DFT results

4H-SiC (P6₃mc), complex formed by S substituting for C and a C-on-Si antisite defect, 4H polytype, charge +1, spin 1/2, on the hexagonal site of C and the quasi-cubic site of Si, about Cs symmetry, nucleus: C with 4 Si at 1.87 to 1.90 Å, 4.34 Å from the atom with the most spin, mean of 2 alike / hybrid DFT (HSE06) / carbon-13 contact hyperfine coupling: 15.7 MHz / axial component b of the carbon-13 hyperfine tensor (A∥ = a + 2b): 1.33 MHz / atomic spin population (Voronoi partitioning): 0.014 electrons / atomic s spin population ρ_s (PAW sphere): 0.003 electrons / local p-channel spin population (PAW-sphere projection): 0.006 electrons
diamond (C), substitutional vanadium, charge -1, spin 1, about Td symmetry, nucleus: C with 4 C at 1.54 Å, 3.56 Å from the atom with the most spin, mean of 6 alike / PBEsol on HSE06 geometries / carbon-13 contact hyperfine coupling: -0.09 MHz / axial component b of the carbon-13 hyperfine tensor (A∥ = a + 2b): 0.44 MHz / atomic spin population (Voronoi partitioning): 0.000 electrons